Computed values

At the harmonic transition-state theory on rev-vdW-DF2 level, detachment of the CCH2CH2CHCHCH2CH2CH ring from Ru(cyclo[CCH2CH2CHCHCH2CH2CH])(CH2CHCH2)2* on Ru(0001), with the ring and Ru(CH2CHCH2)2 both remaining adsorbed (remark: this method missed its lab check on barriers; the barrier may be far too high, as the path may not begin at the reactant's lowest pose) shows a log10 of the forward rate constant in s⁻¹ (200 °C) of 4.8, a log10 of the forward rate constant in s⁻¹ (300 °C) of 6.3, a log10 of the forward rate constant in s⁻¹ (400 °C) of 7.3 and a log10 of the backward rate constant in s⁻¹ (300 °C, per site at unit coverages) of 0.4.